DFT results

Q: What does rev-vdW-DF2 give for H2O adsorbed on the Mo(110) surface precovered with 10.7 × 10^14 F atoms/cm² (1.12 nm² cell) (remark: this method missed its lab check on clean surfaces; the layer has a lower arrangement that the search missed)?
A: The adsorbate binding energy (negative = attractive) is -0.97 eV and the change in adsorption energy relative to the clean surface (positive = weaker binding) is -0.29 eV.

Q: What does RPA@PBEsol//r²SCAN+rVV10 give for SiMe3(NMe2) adsorbed on amorphous SiO2 with 4.1 OH per nm² (coverage 0.69 per nm², intact) (remark: not checked against measurements; one small patch, and a learned potential made the glass; the surface is metastable, as it has a lower form)?
A: The electronic adsorption energy ΔE_ads, exothermic negative is -0.85 eV.

Q: What does rev-vdW-DF2//r²SCAN+rVV10 give for MgCp2 adsorbed on fluorinated α-Al2O3(0001), with 15.3 bridging F per nm² (coverage 0.73 per nm², intact) (remark: not checked against measurements)?
A: The electronic adsorption energy ΔE_ads, exothermic negative is -0.34 eV.

Q: What does RPBE give for NH3/Pt(111), clean surface (coverage 0.94 per nm², intact) (remark: the same calculation in r2SCAN+rVV10 missed its lab check)?
A: The electronic adsorption energy ΔE_ads, exothermic negative is -0.65 eV.

Task: estimate the r²SCAN+rVV10 result for SiCl4 adsorbed on bare zinc-blende ZnS(110) (coverage 0.82 per nm², intact) (remark: this method missed its lab check; at best metastable, as a reacted form is lower in r2SCAN+rVV10).
Answer: electronic adsorption energy ΔE_ads, exothermic negative -0.56 eV

Task: estimate the rev-vdW-DF2//r²SCAN+rVV10 result for MoF6/anatase-TiO2(101), clean surface (coverage 0.86 per nm², intact) (remark: not checked against measurements; at best metastable, as a reacted form is lower in r2SCAN+rVV10).
Answer: electronic adsorption energy ΔE_ads, exothermic negative -0.25 eV

Q: What does RPBE-D3//r²SCAN+rVV10 give for OH adsorbed at the fluorinated (-111) face of monoclinic ZrO2, 18.0 F per square nanometre (coverage 0.75 per nm², intact) (remark: not checked against measurements; the surface is metastable, as it has a lower form)?
A: The electronic adsorption energy ΔE_ads, exothermic negative is -0.45 eV.

Task: estimate the r²SCAN+rVV10 result for atomic fluorine on the bare Co(0001) surface (coverage 1.19 per nm²) (remark: this method missed its lab check).
Answer: electronic adsorption energy ΔE_ads, exothermic negative -4.55 eV and adsorption energy per half F2 molecule consumed, free F2 as reference -3.69 eV

Task: estimate the ωB97M-V//r²SCAN+rVV10 result for OH adsorbed on hydroxylated monoclinic HfO2(-111), with 2.3 terminal OH, 2.3 bridging OH and 2.3 H2O per nm² (coverage 0.76 per nm², intact) (remark: not checked against measurements).
Answer: electronic adsorption energy ΔE_ads, exothermic negative -1.05 eV

Q: What does r²SCAN+rVV10 give for Cl2 on AlN(0001) with 75% of top Al sites capped by NH2 and 25% by NH3 (coverage 1.00 per nm², intact) (remark: not checked against measurements; the slab has an unscreened polarization field)?
A: The electronic adsorption energy ΔE_ads, exothermic negative is -0.60 eV.

Q: What does ωB97M-V//r²SCAN+rVV10 give for H2O adsorbed on bare Si0.5Ge0.5(100), with buckled dimers (p(2×2)) (coverage 0.82 per nm², intact) (remark: the same calculation in r2SCAN+rVV10 missed its lab check; one random arrangement of the alloy)?
A: The electronic adsorption energy ΔE_ads, exothermic negative is -0.97 eV.

Task: estimate the r²SCAN+rVV10 result for HCl adsorbed on amorphous Si3N4 (F: 4.3 nm⁻², NH: 4.3 nm⁻²) (coverage 0.86 per nm², intact) (remark: not checked against measurements; one small patch, and a learned potential made the glass; the surface is metastable, as it has a lower form).
Answer: electronic adsorption energy ΔE_ads, exothermic negative -0.48 eV

Q: What does HSE06-D3//r²SCAN+rVV10 give for AsH3 adsorbate on a clean Cu2O(111) substrate (coverage 0.81 per nm², intact) (remark: not checked against measurements; distant slab atoms move, so it may depend on the cell's size; the surface is metastable, as it has a lower form)?
A: The electronic adsorption energy ΔE_ads, exothermic negative is -1.51 eV.

Task: estimate the RPBE-D3//r²SCAN+rVV10 result for WF6 adsorbate on a clean In0.5Ga0.5As(110) substrate (coverage 0.69 per nm², intact) (remark: the same calculation in r2SCAN+rVV10 missed its lab check; the alloy is an ordered stand-in).
Answer: electronic adsorption energy ΔE_ads, exothermic negative -0.33 eV

Task: estimate the r²SCAN+rVV10 result for adsorbed WF6 on a hydroxylated rutile SnO2(110) slab with 4.7 terminal OH and 4.7 bridging OH per square nanometre (coverage 0.78 per nm², intact) (remark: not checked against measurements; depends on the slab's thickness).
Answer: electronic adsorption energy ΔE_ads, exothermic negative -0.64 eV

Task: estimate the rev-vdW-DF2 result for adsorption structure of HCl on bare, non-hydroxylated β-Mo2N(001) (coverage 0.69 per nm², intact) (remark: the same calculation in r2SCAN+rVV10 missed its lab check; the surface is metastable, as it has a lower form; at best metastable, as a reacted form is lower in r2SCAN+rVV10).
Answer: electronic adsorption energy ΔE_ads, exothermic negative -0.41 eV

Task: estimate the RPBE-D3//r²SCAN+rVV10 result for ZrCl4/wz-ZnO(10-10), hydroxylated (terminal OH: 3.0 nm⁻², bridging OH: 3.0 nm⁻², H2O: 3.0 nm⁻²) (coverage 0.75 per nm², intact) (remark: not checked against measurements; a bond of the surface opens).
Answer: electronic adsorption energy ΔE_ads, exothermic negative -1.88 eV

Q: What does r²SCAN+rVV10//rev-vdW-DF2 give for Ru(dmpd)2 adsorbed on Ru(0001) precovered with 10.1 H per nm² (1.59 nm² cell, dmpd: 2,4-dimethylpentadienyl) (remark: the same calculation in rev-vdW-DF2 missed its lab check on clean surfaces; the search may have missed a lower arrangement of the layer)?
A: The adsorbate binding energy (negative = attractive) is -1.11 eV and the change in adsorption energy relative to the clean surface (positive = weaker binding) is 0.42 eV.

Q: What does vdW-DF2 give for NH3 adsorbate on a clean RuAl(110) substrate (coverage 1.00 per nm², intact) (remark: the same calculation in r2SCAN+rVV10 missed its lab check)?
A: The electronic adsorption energy ΔE_ads, exothermic negative is -0.78 eV.

Q: What does ωB97M-V//r²SCAN+rVV10 give for pyrrole adsorbed on bare Si(100), with buckled dimers (p(2×2)) (coverage 0.85 per nm², intact) (remark: the same calculation in r2SCAN+rVV10 missed its lab check)?
A: The electronic adsorption energy ΔE_ads, exothermic negative is -2.01 eV.

Task: estimate the rev-vdW-DF2 result for CH3 adsorbed on a NiAl(110) surface terminated by aluminum and nickel and already carrying 2.4 cyclopentadienyl ligands per square nanometer (1.64 nm² cell) (remark: this method missed its lab check on clean surfaces; the search may have missed a lower arrangement of the layer).
Answer: adsorbate binding energy (negative = attractive) -1.57 eV

Q: What does rev-vdW-DF2 give for SiMe3(NMe2) adsorbed on bare TiN(100) (coverage 0.86 per nm², intact) (remark: the same calculation in r2SCAN+rVV10 missed its lab check)?
A: The electronic adsorption energy ΔE_ads, exothermic negative is -0.98 eV.

Task: estimate the r²SCAN+rVV10 result for PO(OMe)3 adsorbed on bare Cu(111) (coverage 1.14 per nm², intact) (remark: this method missed its lab check).
Answer: electronic adsorption energy ΔE_ads, exothermic negative -1.06 eV

Q: What does r²SCAN+rVV10 give for B2H6 adsorbed on W(110), with half a layer of O in threefold hollows (2×1) (coverage 0.88 per nm², intact) (remark: not checked against measurements; at best metastable, as a reacted form is lower in r2SCAN+rVV10)?
A: The electronic adsorption energy ΔE_ads, exothermic negative is -0.40 eV.